Crystal & Symmetry & System & Theory & Remark & Energy of formation [eV] \\
\hline
MgZnO2 & R3m & neutral O vacancy (next to 1 Mg and 3 Zn), under +3% of biaxial strain in the (0001) plane ({111} on the underlying cubic axes), 28-atom cell, from the pure elements & AM05 & doubtful: it includes the strain energy of another functional's geometry & 4.72 \\
ordered Hf$_{0.5}$Zr$_{0.5}$N & #187 & neutral N vacancy (V$_{\mathrm{N}}$), 36-atom cell, from the pure elements & LDA & doubtful: it includes the strain energy of another functional's geometry & 4.60 \\
TaW2N3 & P-6m2 & neutral N vacancy (next to 3 Ta and 3 W), 24-atom cell, from the pure elements & PBEsol & doubtful: it includes the strain energy of another functional's geometry & 2.01 \\
ScInSb2Te6 & - & neutral Te vacancy (site 6 of 6) in a sheet, 20-atom cell, from the pure elements & PET-OMAD-S (machine-learned potential) & - & 1.18 \\
Al$_{7}$P$_{6}$As & #8 & neutral Al vacancy (V$_{\mathrm{Al}}$) (site 4 of 7), 42-atom cell, from the pure elements & r2SCAN+rVV10 & doubtful: it includes the strain energy of another functional's geometry & 5.49 \\
MgInAlO4 & R3m & neutral O vacancy (next to 3 Al), 28-atom cell, from the pure elements & MACE-MPA-0 (machine-learned potential) & - & 6.85 \\
ordered Sn$_{0.5}$Si$_{0.5}$O$_{2}$ & #65 & neutral O vacancy (V$_{\mathrm{O}}$) (4-fold site), under +1.5% of biaxial strain in the (010) plane ({110} on the underlying tetragonal axes), 24-atom cell, from the pure elements & PBEsol & - & 3.78 \\
Ga2AlN3 & P3m1 & neutral Al-on-Ga antisite (site 1 of 4), 48-atom cell, from the pure elements & PET-OMat-S (machine-learned potential) & - & -1.89 \\
SnPtSe$_{4}$ & #164 & neutral Sn-on-Se antisite (Sn$_{\mathrm{Se}}$) (next to 3 Pt), 24-atom cell, from the pure elements & rev-vdW-DF2 & doubtful: it includes the strain energy of another functional's geometry & 0.69 \\
ordered GaTe$_{0.5}$Se$_{0.5}$ & - & neutral Ga vacancy (V$_{\mathrm{Ga}}$) (site 2 of 6) in a sheet, 36-atom cell, from the pure elements & revPBE & doubtful: it includes the strain energy of another functional's geometry & 1.55 \\
IrCu$_{7}$ & #123 & neutral Cu vacancy (V$_{\mathrm{Cu}}$) (site 1 of 4), 32-atom cell, Cu-rich & PET-OMAD-S (machine-learned potential) & - & 1.43 \\
4H-germanium & - & neutral H in an interstitial position (H$_{\mathrm{i}}$), 32-atom cell, from the pure elements & PBE & doubtful & 1.16 \\
LuPd$_{3}$ & #221 & neutral Pd-on-Lu antisite (Pd$_{\mathrm{Lu}}$), 32-atom cell, Pd-rich & PBE & doubtful: it includes the strain energy of another functional's geometry & 0.22 \\
In$_{5}$AlAs$_{6}$ & #1 & neutral Al-on-As antisite (Al$_{\mathrm{As}}$) (site 1 of 6), 36-atom cell, from the pure elements & r2SCAN & - & 3.08 \\
TiNbSiGe & #8 & neutral Ge vacancy (V$_{\mathrm{Ge}}$), 32-atom cell, from the pure elements & r2SCAN & - & 2.06 \\
MgSnN$_{2}$ (magnesium tin nitride) & #187 & neutral Li in an interstitial position (Li$_{\mathrm{i}}$), 32-atom cell, from the pure elements & r2SCAN & doubtful: it includes the strain energy of another functional's geometry & 0.00 \\
TiS (titanium monosulfide) & #194 & neutral native S interstitial (S$_{\mathrm{i}}$), 36-atom cell, S-rich & PBE & doubtful: it includes the strain energy of another functional's geometry & 4.37 \\
CsTlClI & #99 & neutral Cs-on-Tl antisite (Cs$_{\mathrm{Tl}}$), 32-atom cell, from the pure elements & PBEsol & - & -1.77 \\
ThCr$_{2}$Si$_{2}$ & #139 & neutral native Th interstitial (Th$_{\mathrm{i}}$), 25-atom cell, from the pure elements & PBEsol & - & 7.41 \\
Bi4SeTe5 & - & neutral Te vacancy (site 1 of 3) in a sheet, 20-atom cell, from the pure elements & PBEsol & - & 1.45 \\
Ba$_{3}$Sr$_{2}$Ta$_{2}$Nb$_{2}$O$_{15}$ & #156 & neutral O vacancy (V$_{\mathrm{O}}$) (site 1 of 5), 24-atom cell, from the pure elements & PBE & doubtful: it includes the strain energy of another functional's geometry & 5.72 \\
H$_{2}$CdGeO$_{4}$ & #6 & neutral H vacancy (V$_{\mathrm{H}}$) (site 2 of 2), 32-atom cell, from the pure elements & MACE-MPA-0+D3(BJ) (machine-learned potential) & - & 2.03 \\
ordered Sn$_{0.5}$Si$_{0.125}$Ge$_{0.375}$ & #6 & neutral Sn vacancy (V$_{\mathrm{Sn}}$) (site 1 of 4), 32-atom cell, from the pure elements & r2SCAN & doubtful: it includes the strain energy of another functional's geometry & 2.99 \\
NbMo$_{3}$S$_{7}$Se & #156 & neutral S vacancy (V$_{\mathrm{S}}$) (site 3 of 7), 36-atom cell, from the pure elements & PBE & doubtful: it includes the strain energy of another functional's geometry & 2.79 \\